DFT results

Task: estimate the PET-OMat-S (machine-learned potential) result for zinc-blende CdTe (space group #216) (+2% [001] uniaxial strain).
Answer: energy relative to the unstrained cell 1.057 meV/atom and uniaxial stress, positive in tension 0.472 GPa

Q: What does r2SCAN give for NaScBi2O6 (space group #146) ((0001) in-plane biaxial strain of +3%)?
A: The energy relative to the unstrained cell is 17.14 meV/atom and the mean in-plane stress, positive in tension is 6.436 GPa.

Q: What does r²SCAN+D3(BJ) give for TeS2 (space group #166) (+3.6% [11-20] uniaxial strain)?
A: The energy relative to the unstrained cell is 8.179 meV/atom and the uniaxial stress, positive in tension is 2.882 GPa.

Task: estimate the SevenNet-0 (machine-learned potential) result for Sc2InAlN4 (space group #65) ((100)-plane biaxial strain: -3%, cell clamped out of plane).
Answer: energy relative to the unstrained cell 34.43 meV/atom and mean in-plane stress, positive in tension -17.94 GPa

Task: estimate the r²SCAN+D3(BJ) result for HfSeH2 (space group #166) ((0001)-plane biaxial strain: -3%, cell clamped out of plane).
Answer: energy relative to the unstrained cell 20.05 meV/atom and mean in-plane stress, positive in tension -9.045 GPa

Q: What does r²SCAN+D3(BJ) give for GaAlAs2 (space group #156) ((0001) in-plane biaxial strain of +0.5%)?
A: The energy relative to the unstrained cell is 0.639 meV/atom and the mean in-plane stress, positive in tension is 0.883 GPa.

Task: estimate the PET-OMAD-S (machine-learned potential) result for B5N3PAs (space group #44) (shear strain of +1.5% between the [001] and [100] directions).
Answer: energy relative to the unstrained cell 1.251 meV/atom and shear stress 3.235 GPa

Q: What does Stillinger-Weber (force field) give for Cd4HgS4Te (space group Imm2) (+1% biaxial strain in the (001) plane)?
A: The energy relative to the unstrained cell is 1.494 meV/atom and the mean in-plane stress, positive in tension is 0.888 GPa.

Q: What does r2SCAN give for InAl4P3As2 (space group #44) ((001) in-plane biaxial strain of -1.2%)?
A: The energy relative to the unstrained cell is 2.506 meV/atom and the mean in-plane stress, positive in tension is -1.512 GPa.

Task: estimate the PBEsol result for cubic CaF2 (shear strain of +1.12% between the [001] and [110] directions).
Answer: energy relative to the unstrained cell 0.171 meV/atom and shear stress 0.368 GPa

Task: estimate the MACE-MPA-0 (machine-learned potential) result for Ga3AlP2As2 (space group P3m1) (+1.6% uniaxial strain along [1-100]).
Answer: energy relative to the unstrained cell 1.807 meV/atom and uniaxial stress, positive in tension 1.632 GPa

Task: estimate the r2SCAN result for Mg3CdTeS3 (space group #160) (+0.5% [11-20] uniaxial strain).
Answer: energy relative to the unstrained cell 0.100 meV/atom and uniaxial stress, positive in tension 0.247 GPa